* monoclinic Ag10In3SnSb2 in Pm, neutral indium vacancy (V(In)) (next to 10 Ag and 2 Sb), 32-atom cell, from the pure elements: r²SCAN+D3(BJ)-ATM (remark: doubtful: it includes the strain energy of another functional's geometry) E_f 0.86 eV